Simulation summary

| Crystal | Space group | Functional | Result |
|---|---|---|---|
| tetragonal HfPd2Si2 | I4/mmm | DFT (r2SCAN) | nearest-neighbour Si–Si distance 2.26 Å; shortest Pd–Si bond length 2.42 Å; shortest Hf–Si bond length 2.99 Å |
| tetragonal Mg2Pt8Sb | P4/mmm | DFT (r2SCAN) | shortest Pt–Sb bond length 2.70 Å; shortest Mg–Pt bond length 2.77 Å; nearest-neighbour Pt–Pt distance 2.77 Å |
| CsNpSe2 | P63/mmc | r²SCAN+rVV10 | shortest Np–Se bond length 2.97 Å; shortest Cs–Se bond length 3.59 Å |
| LaNiCuGaSn | P4/nmm | DFT (r2SCAN) | shortest Ni–Ga bond length 2.43 Å; shortest Ni–Sn bond length 2.53 Å; shortest Cu–Sn bond length 2.63 Å; shortest La–Ga bond length 3.29 Å |
| tetragonal Y5Al2Sn | I4/mcm | DFT (r2SCAN) | nearest-neighbour Al–Al distance 2.81 Å; shortest Y–Al bond length 3.08 Å; shortest Y–Sn bond length 3.31 Å |
| rhombohedral Sc4Pt3Ag | R-3m | DFT (r2SCAN) | shortest Sc–Pt bond length 2.81 Å; shortest Sc–Ag bond length 2.89 Å |
| monoclinic K2Ba2NpO6 | C2/m | DFT (r2SCAN) | shortest Np–O bond length 2.06 Å; shortest Ba–O bond length 2.63 Å; shortest K–O bond length 2.71 Å |
| orthorhombic Ba3Pd | Pnma | DFT (r2SCAN) | shortest Ba–Pd bond length 3.23 Å |
| orthorhombic Ba2MgPt2 | Ibam | DFT (r2SCAN) | shortest Mg–Pt bond length 2.69 Å; shortest Ba–Pt bond length 3.09 Å |
| orthorhombic Y4PtCu3 | Pmm2 | DFT (r2SCAN) | nearest-neighbour Cu–Cu distance 2.65 Å; shortest Pt–Cu bond length 2.75 Å; shortest Y–Cu bond length 2.86 Å; shortest Y–Pt bond length 2.91 Å |
| triclinic LiPuH2Cl8 | P-1 | r²SCAN+rVV10 | shortest H–Cl bond length 1.30 Å; shortest Pu–Cl bond length 2.50 Å; shortest Li–Cl bond length 2.54 Å |
| tetragonal SrCaSe2 | P4/nmm | r²SCAN+rVV10 | shortest Ca–Se bond length 2.92 Å; shortest Sr–Se bond length 3.05 Å |
| monoclinic K3Ac2PuO6 | C2/m | r²SCAN+U | shortest Pu–O bond length 2.41 Å; shortest Ac–O bond length 2.53 Å; shortest K–O bond length 2.82 Å |
| tetragonal YMn2Ga4 | I4/mmm | DFT (r2SCAN) | nearest-neighbour Ga–Ga distance 2.59 Å; nearest-neighbour Mn–Mn distance 2.64 Å; shortest Y–Ga bond length 2.86 Å |
| orthorhombic MgHf2Zr2 | Cmcm | DFT (r2SCAN) | shortest Hf–Zr bond length 3.10 Å; shortest Mg–Zr bond length 3.16 Å |
| cubic Rb2KWF6 | Fm-3m | r²SCAN+U | shortest W–F bond length 2.07 Å; shortest K–F bond length 2.48 Å; shortest Rb–F bond length 3.22 Å |
| orthorhombic BaNb5O13 | Pbcm | DFT (r2SCAN) | shortest Nb–O bond length 1.85 Å; shortest Ba–O bond length 2.65 Å |
| monoclinic Y2ZnGa2 | C2/m | DFT (r2SCAN) | shortest Zn–Ga bond length 2.53 Å; shortest Y–Ga bond length 3.01 Å |
| Mn3C | Cmcm | DFT (r2SCAN) | shortest Mn–C bond length 2.06 Å |
| monoclinic TeOF2 | P21 | r²SCAN+rVV10 | shortest Te–O bond length 1.92 Å; shortest Te–F bond length 1.93 Å |
| monoclinic PtO2(O2) | C2/m | r²SCAN+rVV10 | nearest-neighbour O–O distance 1.20 Å; shortest Pt–O bond length 2.03 Å |
| hexagonal Ba2In6Sn3 | P-62m | DFT (r2SCAN) | shortest In–Sn bond length 2.98 Å; shortest Ba–Sn bond length 3.70 Å |
| cubic Sc6GaAl | Pm-3 | DFT (r2SCAN) | nearest-neighbour Sc–Sc distance 2.76 Å; shortest Sc–Ga bond length 3.10 Å; shortest Sc–Al bond length 3.11 Å |
| cubic Cs2ReBr6 | Fm-3m | r²SCAN+rVV10 | shortest Re–Br bond length 2.52 Å; shortest Cs–Br bond length 3.76 Å |